DFT results

At the LAK on r²SCAN geometries level, a Ga atom (bonded to 4 O; 2.51 Å from the defect) at an O vacancy holding two H (charge +2; as one H on metal and a hydroxyl; the missing O was bonded to 1 In and 2 Ga; nearest metals Ga at 1.7 Å, In at 2.2 Å, Ga at 2.5 Å, Zn at 3.0 Å and Ga at 3.5 Å) in low-density non-crystalline InGaZnO4 (mass density 5.53 g/cm³) (remark: such values missed their lab check; a learned potential made the glass) shows a ⁷¹Ga QCC (C_Q) of 18.1 MHz.